Task: estimate the r²SCAN with HSE06 band edges result for a Ti substitutional on Nb in monoclinic InNbO4 [No. 12] (under the most favorable growth conditions for the defect) (remark: further charges may be stable).
Answer: defect formation energy with EF halfway between the VBM and CBM 0.74 eV

Task: estimate the DFT-r2SCAN result for orthorhombic Hf2ZrPtAu2Al3 [No. 38].
Answer: principal EFG component Vzz at the Pt site -9.49 ×10²¹ V/m², ηQ(Pt) 0.07, principal EFG component Vzz at the Au site -16.2 ×10²¹ V/m² and ηQ(Au) 0.12